* GaInSc₂O₆ [Cm, No. 8], uniaxial strain ∥ [010]: +0.75%: MACE-MPA-0 (machine-learned potential) energy relative to the unstrained cell 0.356 meV/atom, uniaxial stress, positive in tension 1.240 GPa
* Ga3Al2PAs4 [R3m], +2% uniaxial strain along [0001], other dimensions held: MACE-MPA-0+D3(BJ) (machine-learned potential) energy relative to the unstrained cell 4.084 meV/atom, uniaxial stress, positive in tension 2.885 GPa
* TiZrPbCaO₆ [Pm, No. 6], +1% biaxial strain parallel to (010): MACE-MPA-0+D3(BJ) (machine-learned potential) energy relative to the unstrained cell 1.069 meV/atom, mean in-plane stress, positive in tension 1.206 GPa
* SnSi₂Ge₃ [P3m1, No. 156], uniaxial strain ∥ [0001]: -2%: GFN1-xTB (tight binding) energy relative to the unstrained cell 3.366 meV/atom, uniaxial stress, positive in tension -2.164 GPa
* ordered In₀.₅Ga₀.₅N [Cm, No. 8], +3.6% shear deformation between [100] and [010]: MACE-MPA-0 (machine-learned potential) energy relative to the unstrained cell 3.119 meV/atom, shear stress 2.033 GPa
* ordered Zr₀.₇₅Hf₀.₂₅O₂ [Amm2, No. 38], +1.5% biaxial strain parallel to (001): MACE-MPA-0+D3(BJ) (machine-learned potential) energy relative to the unstrained cell 8.463 meV/atom, mean in-plane stress, positive in tension 7.751 GPa
* ReWO₆, isolated sheet, biaxial strain ε∥ = +1.2%: PBE energy relative to the unstrained cell 5.144 meV/atom, mean in-plane stress, positive in tension 3.769 N/m
* ordered Sc₀.₆In₀.₄N [I4/mmm, No. 139], -1% biaxial strain parallel to (001): revTPSS energy relative to the unstrained cell 3.747 meV/atom, mean in-plane stress, positive in tension -4.237 GPa
* ordered In₀.₃₇₅Al₀.₆₂₅N [P3m1, No. 156], uniaxial strain ∥ [0001]: +3%: PET-OMAD-S (machine-learned potential) energy relative to the unstrained cell 9.550 meV/atom, uniaxial stress, positive in tension 8.459 GPa
* anatase-type SnO2 [I41/amd], +2% uniaxial strain along [001]: PET-OMat-S (machine-learned potential) energy relative to the unstrained cell 2.026 meV/atom, uniaxial stress, positive in tension 2.291 GPa
* MgCd2ZnO4 [Pm], +2% uniaxial strain along [001]: MACE-MPA-0 (machine-learned potential) energy relative to the unstrained cell 1.569 meV/atom, uniaxial stress, positive in tension 1.766 GPa
* Ta₂YLaO₈ [P2, No. 3], +1.6% biaxial strain parallel to (001): SevenNet-l3i5 (machine-learned potential) energy relative to the unstrained cell 3.939 meV/atom, mean in-plane stress, positive in tension 2.850 GPa
* ordered Sn₀.₁Ge₀.₉ [Imm2, No. 44], under biaxial strain of -3% in the (100) plane, other dimensions fixed: r2SCAN energy relative to the unstrained cell 25.87 meV/atom, mean in-plane stress, positive in tension -5.910 GPa
* AlGaAsSb [R3m, No. 160], -0.8% biaxial strain parallel to (0001): MACE-MPA-0 (machine-learned potential) energy relative to the unstrained cell 1.319 meV/atom, mean in-plane stress, positive in tension -1.013 GPa
* FeMg₃B₈ [Cmmm, No. 65], under biaxial strain of +1.5% in the (001) plane, other dimensions fixed: r2SCAN (remark: doubtful) energy relative to the unstrained cell 5.081 meV/atom, mean in-plane stress, positive in tension 5.927 GPa
* tetragonal GeO₂, +2% biaxial strain parallel to (100): PBE energy relative to the unstrained cell 8.518 meV/atom, mean in-plane stress, positive in tension 7.258 GPa